DFT results

We ran r2SCAN on Sr3Ir2O9 (R-3c) and found that its density is 7.21 g/cm³, its energy above competing phases is 26 meV/atom and its cohesive energy is 5.09 eV/atom.
We ran r2SCAN on orthorhombic Al₂NdNi (#63) and found that its density is 5.61 g/cm³, its energy above competing phases is -22 meV/atom and its states at Fermi level is 0.46 per eV per atom.
We ran r2SCAN on Li2BaSiSe4 (I-42m) and found that its density is 4.06 g/cm³, its energy above competing phases is -14 meV/atom and its cohesive energy is 3.92 eV/atom. Experiment gives Li2BaSiSe4 (I-42m) a density of 4.16 g/cm³ (tetragonal, calculated from X-ray cell).
When orthorhombic C₄CoLu₃ (#71) is calculated with r2SCAN, the density is 10.49 g/cm³, the energy above competing phases is 62 meV/atom, the cohesive energy is 6.39 eV/atom and the states at Fermi level is 0.24 per eV per atom.
When CuIn2AsTe2 (I-4m2) is calculated with r²SCAN+rVV10, the density is 5.88 g/cm³, the energy above competing phases is 2 meV/atom and the cohesive energy is 3.24 eV/atom.
We ran r2SCAN on tetragonal Ag₅InNa (#119) and found that its density is 8.10 g/cm³, its energy above competing phases is 16 meV/atom, its cohesive energy is 2.61 eV/atom and its states at Fermi level is 0.23 per eV per atom.
We ran r2SCAN on trigonal GaGe₂Rh₂ (#164) and found that its density is 8.88 g/cm³, its energy above competing phases is 80 meV/atom, its cohesive energy is 4.72 eV/atom and its states at Fermi level is 0.24 per eV per atom.
We ran r2SCAN on rhombohedral CdPb₃Se₄ (#166) and found that its density is 7.86 g/cm³, its energy above competing phases is 36 meV/atom and its cohesive energy is 3.12 eV/atom.
We ran r2SCAN on CaSnSiO5 (C2/c) and found that its density is 4.52 g/cm³, its energy above competing phases is -3 meV/atom and its cohesive energy is 5.75 eV/atom. Measurements on it find a density of 4.3 g/cm³ (malayaite).
When cubic AuRhTa₆ (#200) is calculated with r2SCAN, the density is 16.62 g/cm³, the energy above competing phases is 27 meV/atom, the cohesive energy is 7.29 eV/atom and the states at Fermi level is 0.79 per eV per atom.
When MoCuGe24Si32P6 (P1) is calculated with r2SCAN, the density is 3.72 g/cm³, the energy above competing phases is 111 meV/atom, the cohesive energy is 4.21 eV/atom and the states at Fermi level is 0.00 per eV per atom.
When Fe6CoAl (R3m) is calculated with r2SCAN, the density is 7.44 g/cm³, the energy above competing phases is 14 meV/atom, the cohesive energy is 4.69 eV/atom and the states at Fermi level is 0.48 per eV per atom.
When rhombohedral MgSTeZn (#160) is calculated with r²SCAN+rVV10, the density is 4.06 g/cm³, the energy above competing phases is 80 meV/atom and the cohesive energy is 3.31 eV/atom.
When RuBe16Sn8Ge7As32 (P-4) is calculated with r2SCAN, the density is 5.08 g/cm³, the energy above competing phases is 40 meV/atom and the cohesive energy is 3.53 eV/atom.
We ran r²SCAN+rVV10 on Pt2CdSb (Pbcm) and found that its density is 12.87 g/cm³, its energy above competing phases is 13 meV/atom, its cohesive energy is 4.46 eV/atom and its states at Fermi level is 0.31 per eV per atom.
We ran r2SCAN on cubic RuTeZr (#216) and found that its density is 8.53 g/cm³, its energy above competing phases is -53 meV/atom and its cohesive energy is 5.58 eV/atom.
We ran r²SCAN+rVV10 on tetragonal Ag₂SnTe₄Zn (#121) and found that its density is 5.97 g/cm³, its energy above competing phases is 35 meV/atom and its cohesive energy is 2.88 eV/atom.
We ran r2SCAN on triclinic Ge₃Lu₈NiO₂₀ (#1) and found that its density is 7.79 g/cm³, its energy above competing phases is 74 meV/atom and its cohesive energy is 6.35 eV/atom.
We ran r2SCAN on orthorhombic La₃PtSi₃ (#44) and found that its density is 6.74 g/cm³, its energy above competing phases is 37 meV/atom, its cohesive energy is 5.47 eV/atom and its states at Fermi level is 0.58 per eV per atom.
When rhombohedral C₃Ga₂Zr₅ (#166) is calculated with r2SCAN, the density is 6.46 g/cm³, the energy above competing phases is 16 meV/atom, the cohesive energy is 6.58 eV/atom and the states at Fermi level is 0.26 per eV per atom.
We ran r²SCAN0 on monoclinic Ba₇CuO₁₆Sr₈ (#12) and found that its density is 5.61 g/cm³ and its energy above competing phases is 95 meV/atom.
When hexagonal CuKSe (#194) is calculated with r²SCAN+rVV10, the density is 4.27 g/cm³ and the cohesive energy is 3.39 eV/atom.
We ran r2SCAN on tetragonal Hf₂InMo (#123) and found that its density is 11.81 g/cm³, its energy above competing phases is -71 meV/atom and its states at Fermi level is 0.50 per eV per atom.
When Cu2MnTe2 (P-3m1) is calculated with r2SCAN, the density is 6.82 g/cm³, the energy above competing phases is 109 meV/atom and the cohesive energy is 3.29 eV/atom.